First-principles data

According to r²SCAN+rVV10, antipolar orthorhombic (Pbca) HfO₂ doped with 3.12 cat.% Ba, charge-compensated by oxygen vacancies on 1.56% of the O sites (clamped to the polar phase's (111) plane at 0% biaxial strain, in its own lowest orientation, one quasi-random Hf31BaO63 cell) has an average Bader charge of Ba of 1.54 e, an average Bader charge of Hf of 2.73 e and an average Bader charge of O of -1.37 e.
According to r²SCAN+rVV10, ZrO₂ in the tetragonal P42/nmc structure with Ba replacing 3.12% of the cations, charge-balanced by vacancies on 1.56% of the O sites (clamped to the polar phase's (001) plane at 0% biaxial strain, in its own lowest orientation, one quasi-random Zr31BaO63 cell) has an average Bader charge of Ba of 1.53 e, an average Bader charge of Zr of 2.69 e and an average Bader charge of O of -1.35 e.
According to r²SCAN+rVV10, Hf₀.₅Zr₀.₅O₂ in the tetragonal P42/nmc structure with Ba replacing 3.12% of the cations, charge-balanced by vacancies on 1.56% of the O sites (clamped to the polar phase's (001) plane at +1% biaxial strain, in its own lowest orientation, one quasi-random Zr16Hf15BaO63 cell) (remark: the tetragonal cell is distorted, and is tetragonal only on average) has an average Bader charge of Ba of 1.56 e, an average Bader charge of Hf of 2.72 e, an average Bader charge of Zr of 2.69 e and an average Bader charge of O of -1.36 e.